DFT results

orthorhombic WMoO6 in Amm2 by DFT-r2SCAN (remark: doubtful) -> directionally averaged hole effective mass (harmonic mean) 1.565 m_0
tetragonal AlInSb2 in P-4m2, +1% strain along the [100] axis, no transverse cell relaxation by mBJ -> directionally averaged hole effective mass (harmonic mean) 0.159 m_0
monoclinic Al3GaN4 in Cm, (001)-plane biaxial strain: -1.5% by DFT-r2SCAN -> directionally averaged hole effective mass (harmonic mean) 0.695 m_0
monoclinic NbYO4 in P21 by TPSS -> directionally averaged hole effective mass (harmonic mean) 1.908 m_0
Hf2TeSeS2, sheet, +1.5% biaxial strain in its plane by DFT (LDA) -> directionally averaged hole effective mass (harmonic mean) 0.205 m_0
orthorhombic AlIn2N3 in Cmc21, under biaxial strain of +2.25% in the (100) plane, other dimensions fixed by DFT-PBEsol -> directionally averaged hole effective mass (harmonic mean) 0.195 m_0, energy difference ΔE with respect to the unstrained lattice 14.53 meV/atom, average in-plane stress (σxx + σyy)/2 (tensile > 0) 7.619 GPa
Sr2OS in R-3m by DFT-PBE -> directionally averaged hole effective mass (harmonic mean) 0.637 m_0
orthorhombic VGaO4 in Cmmm by DFT-PBEsol -> directionally averaged hole effective mass (harmonic mean) 1.774 m_0